Crystal & Symmetry & System & Method & Remark & Result \\
\hline
reaction Ti(cyclo[CCHCHCHCH])(Cp)* → Ti(Cp)* + cyclo[CCHCHCHCH]* on Si/Ti-terminated C54-TiSi2(131) (axes a < b < c) & - & - & optB88-vdW//rev-vdW-DF2 & this method puts whole depositions too far uphill; an adsorbate's ring lies on the surface, and has nearly left its metal & reaction energy (each species adsorbed separately) -0.04 eV \\
cubic boron nitride & F$\bar{4}$3m & B primary knock-on atom (PKA), 117 eV PKA bonded to 4 N, 184-atom supercell, 0 K, recoil along [0.27 -0.77 1], 48° from the direction to a bonded neighbor, impact parameter 0.6 Å relative to the B atom 2.5 Å ahead, single trajectory & r2SCAN molecular dynamics & - & kinetic energy of the struck atom (at 1.98 fs) 108.35 eV; kinetic energy of the struck atom (at 2.99 fs) 102.23 eV; kinetic energy of the struck atom (at 4.57 fs) 79.74 eV; kinetic energy of the struck atom (at 6.99 fs) 57.22 eV; kinetic energy of the struck atom (at 10.09 fs) 52.65 eV; kinetic energy of the struck atom (at 15.13 fs) 24.66 eV \\